r²SCAN gives Hg₂Pb₃Se₃Te₂ [Cm] an arithmetic mean of the Voigt and Reuss shear moduli of 14.56 GPa, a Young's modulus (Voigt–Reuss–Hill average) of 37.25 GPa, a νH of 0.279, a longitudinal sound speed in the polycrystalline material of 2.415 km s⁻¹, a S-wave velocity of the polycrystalline material of 1.337 km s⁻¹ and a Debye temperature from elastic wave velocities of 141.3 K. MACE-MPA-0 (machine-learned potential) predicts that Ga₂Au₃Ba [P6/mmm] has an arithmetic mean of the Voigt and Reuss shear moduli of 18.48 GPa, a Young's modulus (Voigt–Reuss–Hill average) of 50.68 GPa, an elastic stiffness constant C11 of 82.43 GPa, an elastic stiffness constant C12 of 45.35 GPa, an elastic stiffness constant C13 of 59.57 GPa and an elastic stiffness constant C33 of 112.8 GPa. PET-OMat-S (machine-learned potential) predicts that ordered KNaSe₀.₅Te₀.₅ [P4mm] has an arithmetic mean of the Voigt and Reuss shear moduli of 10.32 GPa, a Young's modulus (Voigt–Reuss–Hill average) of 25.97 GPa, an elastic stiffness constant C11 of 34.38 GPa, an elastic stiffness constant C12 of 5.17 GPa, an elastic stiffness constant C13 of 13.05 GPa and an elastic stiffness constant C33 of 30.01 GPa. r²SCAN gives Ir₂TiMg [Fm3̄m] an arithmetic mean of the Voigt and Reuss shear moduli of 124.9 GPa, a Young's modulus (Voigt–Reuss–Hill average) of 314.2 GPa, an elastic stiffness constant C11 of 371.5 GPa, an elastic stiffness constant C12 of 139.2 GPa and an elastic stiffness constant C44 of 131.1 GPa. PET-OMAD-S (machine-learned potential) predicts that PtMo₂W [P4/mmm] has an arithmetic mean of the Voigt and Reuss shear moduli of 110.8 GPa, a Young's modulus (Voigt–Reuss–Hill average) of 296.5 GPa, an elastic stiffness constant C11 of 377.9 GPa, an elastic stiffness constant C12 of 278.2 GPa, an elastic stiffness constant C13 of 266.5 GPa and an elastic stiffness constant C33 of 379.2 GPa. EAM (force field) predicts that ordered Zr₀.₂₅Ti₀.₇₅AuAl [C2/m] (remark: doubtful: it relaxed to a cell whose proportions differ from the given one's by over 8%) has an arithmetic mean of the Voigt and Reuss shear moduli of 17.72 GPa, a Young's modulus (Voigt–Reuss–Hill average) of 49.84 GPa, a maximum phonon frequency at Γ (simulation cell) of 248.1 cm⁻¹, a νH of 0.406, a longitudinal sound speed in the polycrystalline material of 3.632 km s⁻¹ and a S-wave velocity of the polycrystalline material of 1.444 km s⁻¹. PET-MAD-S 1.6 (machine-learned potential) gives Hg₃STe₂ [Cc] an arithmetic mean of the Voigt and Reuss shear moduli of 14.03 GPa, a Young's modulus (Voigt–Reuss–Hill average) of 37.99 GPa, a maximum phonon frequency at Γ (simulation cell) of 243.6 cm⁻¹, a νH of 0.354, a longitudinal sound speed in the polycrystalline material of 2.842 km s⁻¹ and a S-wave velocity of the polycrystalline material of 1.353 km s⁻¹. MACE-MPA-0 (machine-learned potential) gives ZrSn2 [Cmcm] an arithmetic mean of the Voigt and Reuss shear moduli of 56.72 GPa, a Young's modulus (Voigt–Reuss–Hill average) of 141.9 GPa, a νH of 0.251, a longitudinal sound speed in the polycrystalline material of 4.655 km s⁻¹, a S-wave velocity of the polycrystalline material of 2.683 km s⁻¹ and a Debye temperature from elastic wave velocities of 311.5 K. PET-OMAD-S (machine-learned potential) predicts that Nb₄Ti₂C₃ [P3̄m1] has an arithmetic mean of the Voigt and Reuss shear moduli of 64.83 GPa, a Young's modulus (Voigt–Reuss–Hill average) of 172.5 GPa, an elastic stiffness constant C11 of 341.3 GPa, an elastic stiffness constant C12 of 90.88 GPa, an elastic stiffness constant C13 of 93.23 GPa and an elastic stiffness constant C33 of 292.1 GPa. PET-OMAD-S (machine-learned potential) gives RuNb₃ [Pm3̄n] an arithmetic mean of the Voigt and Reuss shear moduli of 72.07 GPa, a Young's modulus (Voigt–Reuss–Hill average) of 192.1 GPa, an elastic stiffness constant C11 of 326.4 GPa, an elastic stiffness constant C12 of 123.9 GPa, an elastic stiffness constant C44 of 57.23 GPa and a maximum phonon frequency at Γ (simulation cell) of 271.7 cm⁻¹. PET-OMat-S (machine-learned potential) gives HfSc₄Mg₃ [P4/mmm] an arithmetic mean of the Voigt and Reuss shear moduli of 28.86 GPa, a Young's modulus (Voigt–Reuss–Hill average) of 73.12 GPa, an elastic stiffness constant C11 of 94.65 GPa, an elastic stiffness constant C12 of 18.26 GPa, an elastic stiffness constant C13 of 43.56 GPa and an elastic stiffness constant C33 of 70.39 GPa. PET-OMat-S (machine-learned potential) gives HgCd5Se2Te4 [P3m1] an arithmetic mean of the Voigt and Reuss shear moduli of 13.72 GPa, a Young's modulus (Voigt–Reuss–Hill average) of 36.58 GPa, an elastic stiffness constant C11 of 55.72 GPa, an elastic stiffness constant C12 of 29.83 GPa, an elastic stiffness constant C13 of 23.47 GPa and an elastic stiffness constant C33 of 62.90 GPa. GGA-PBEsol gives ordered AgI₀.₇₅Cl₀.₂₅ [Pm3̄m] an arithmetic mean of the Voigt and Reuss shear moduli of 13.19 GPa, a Young's modulus (Voigt–Reuss–Hill average) of 36.30 GPa, a maximum phonon frequency at Γ (simulation cell) of 122.8 cm⁻¹, a νH of 0.376, a longitudinal sound speed in the polycrystalline material of 3.092 km s⁻¹ and a S-wave velocity of the polycrystalline material of 1.379 km s⁻¹. PET-OMAD-S (machine-learned potential) predicts that ZrNb3CN3 [Amm2] has an arithmetic mean of the Voigt and Reuss shear moduli of 143.4 GPa, a Young's modulus (Voigt–Reuss–Hill average) of 364.7 GPa, a νH of 0.271, a longitudinal sound speed in the polycrystalline material of 7.559 km s⁻¹, a S-wave velocity of the polycrystalline material of 4.236 km s⁻¹ and a Debye temperature from elastic wave velocities of 631.0 K. Stillinger-Weber (force field) gives ordered Hg₀.₂₅Zn₀.₇₅Te₀.₅S₀.₅ [Cm] an arithmetic mean of the Voigt and Reuss shear moduli of 26.51 GPa, a Young's modulus (Voigt–Reuss–Hill average) of 71.10 GPa, a maximum phonon frequency at Γ (simulation cell) of 417.2 cm⁻¹, an enthalpy of mixing ΔH_mix from the Cm end members HgZn₃S₄ and HgZn₃Te₄ of 57.53 meV per atom, a νH of 0.341 and a longitudinal sound speed in the polycrystalline material of 4.322 km s⁻¹. GGA-PBEsol predicts that ZnPd₃O₆ [Cmmm] has an arithmetic mean of the Voigt and Reuss shear moduli of 57.61 GPa, a Young's modulus (Voigt–Reuss–Hill average) of 157.8 GPa, a νH of 0.369, a longitudinal sound speed in the polycrystalline material of 6.146 km s⁻¹ and a S-wave velocity of the polycrystalline material of 2.799 km s⁻¹. Stillinger-Weber (force field) gives ordered Cd₀.₆Hg₀.₄S₀.₈Se₀.₂ [R3m] an arithmetic mean of the Voigt and Reuss shear moduli of 31.83 GPa, a Young's modulus (Voigt–Reuss–Hill average) of 81.59 GPa, an elastic stiffness constant C11 of 108.2 GPa, an elastic stiffness constant C12 of 40.66 GPa, an elastic stiffness constant C13 of 37.71 GPa and an elastic stiffness constant C33 of 111.9 GPa. PET-OMat-S (machine-learned potential) predicts that ordered LiNi₂As₁.₅P₀.₅ [Amm2] has an arithmetic mean of the Voigt and Reuss shear moduli of 20.54 GPa, a Young's modulus (Voigt–Reuss–Hill average) of 57.26 GPa, a maximum phonon frequency at Γ (simulation cell) of 370.6 cm⁻¹, an enthalpy of mixing ΔH_mix from the I4/mmm end members LiNi₂P₂ and LiNi₂As₂ of 4.241 meV per atom, a νH of 0.394 and a longitudinal sound speed in the polycrystalline material of 4.570 km s⁻¹. GGA-PBEsol predicts that BaPtTe [P63/mmc] has an arithmetic mean of the Voigt and Reuss shear moduli of 27.85 GPa, a Young's modulus (Voigt–Reuss–Hill average) of 73.06 GPa, an elastic stiffness constant C11 of 128.3 GPa, an elastic stiffness constant C12 of 75.95 GPa, an elastic stiffness constant C13 of 36.22 GPa and an elastic stiffness constant C33 of 72.96 GPa. PET-OMat-S (machine-learned potential) predicts that SrCaNb2B8 [Immm] has an arithmetic mean of the Voigt and Reuss shear moduli of 163.1 GPa, a Young's modulus (Voigt–Reuss–Hill average) of 375.8 GPa, a νH of 0.152, a longitudinal sound speed in the polycrystalline material of 8.857 km s⁻¹, a S-wave velocity of the polycrystalline material of 5.675 km s⁻¹ and a Debye temperature from elastic wave velocities of 836.4 K. PET-OMAD-S (machine-learned potential) predicts that Sn₂SrSe₃ [P3̄m1] has an arithmetic mean of the Voigt and Reuss shear moduli of 25.75 GPa, a Young's modulus (Voigt–Reuss–Hill average) of 65.58 GPa, an elastic stiffness constant C11 of 80.79 GPa, an elastic stiffness constant C12 of 25.53 GPa, an elastic stiffness constant C13 of 38.77 GPa and an elastic stiffness constant C33 of 66.46 GPa. PET-MAD-S 1.6 (machine-learned potential) predicts that Au₈TaSc [P4/m] has an arithmetic mean of the Voigt and Reuss shear moduli of 34.74 GPa, a Young's modulus (Voigt–Reuss–Hill average) of 95.76 GPa, a maximum phonon frequency at Γ (simulation cell) of 203.8 cm⁻¹, an enthalpy of mixing ΔH_mix from the I4/m end members TaAu₄ and ScAu₄ of -6.734 meV per atom, a νH of 0.378 and a longitudinal sound speed in the polycrystalline material of 3.228 km s⁻¹. GGA-PBEsol gives CdInBiTe [R3m] an arithmetic mean of the Voigt and Reuss shear moduli of 14.65 GPa, a Young's modulus (Voigt–Reuss–Hill average) of 38.89 GPa, an elastic stiffness constant C11 of 60.73 GPa, an elastic stiffness constant C12 of 28.13 GPa, an elastic stiffness constant C13 of 23.69 GPa and an elastic stiffness constant C33 of 65.62 GPa. PET-MAD-S 1.6 (machine-learned potential) gives CdBeSi₂P₄ [I4̄] an arithmetic mean of the Voigt and Reuss shear moduli of 50.07 GPa, a Young's modulus (Voigt–Reuss–Hill average) of 125.6 GPa, an elastic stiffness constant C11 of 132.0 GPa, an elastic stiffness constant C12 of 60.41 GPa, an elastic stiffness constant C13 of 62.97 GPa and an elastic stiffness constant C33 of 130.6 GPa.